DFT results

cubic HfMgNi2 in Fm-3m, #225 by r²SCAN (remark: without LO-TO splitting) → highest Γ-point phonon frequency 304 cm⁻¹
CdI2-type vanadium ditelluride by TM → density of states within about 0.2 eV of the Fermi energy 0.790 states/eV per atom, average vF 2.038 10⁵ m/s, spin polarization near the Fermi level 74.92 %, maximum local spin moment 1.342 Bohr magnetons
hexagonal InKO2 in P6_3/mmc, #194, +2% (11-20) biaxial strain by MACE-MPA-0 (machine-learned potential) → lowest ω_opt(Γ) (< 0 if imaginary) 42.65 cm⁻¹
MgSc2Pd3 in P4/mmm, +3.6% uniaxial strain along [110] by r²SCAN → average lateral strain -1.093 %
Mg2IrCuN2 in Pmmm by r²SCAN (remark: without LO-TO splitting) → highest Γ-point phonon frequency 1064 cm⁻¹
monoclinic AuSTe2 in Cm, #8 by HISS → calculated band gap 0.00 eV
W3Ta2Mo7 in Immm by PET-OMAD-S (machine-learned potential) → isotropic shear modulus μ (Hill approximation) 96.84 GPa, VRH Young's modulus 258.2 GPa, maximum zone-centre vibrational frequency of the computational cell 253.3 cm⁻¹, formation energy referenced to the Fm-3m phases of WMo3 and WTa3 -78.22 meV atom⁻¹, ν (Hill average) 0.333, longitudinal wave speed cL in a polycrystal 5.266 km s⁻¹
monoclinic Al2As5Ga2In in Cm, #8 by PBEsol → hole effective mass (harmonic mean over directions) 0.130 m0, isotropic shear modulus μ (Hill approximation) 37.63 GPa, VRH Young's modulus 95.14 GPa, maximum zone-centre vibrational frequency of the computational cell 355.0 cm⁻¹, formation energy referenced to the Imm2 phases of Al3Ga2As5 and In3Ga2As5 3.475 meV atom⁻¹, ν (Hill average) 0.264
tetragonal BaCaLa4Mg6 in I4/mmm, #139 by WC → calculated band gap 0.00 eV
rhombohedral AsIn5N2P2 in R3m, #160, +2.4% (0001) biaxial strain by rev-vdW-DF2 → density of states within about 0.2 eV of the Fermi energy 0.087 states/eV per atom
rhombohedral BaO6Se2Sr in R-3, #148, +0.5% [1-100] uniaxial strain by r²SCAN → average lateral strain -0.226 %
trigonal CdS4Te2Zn5 in P3m1, #156 by r²SCAN → calculated Eg^dir 0.648 eV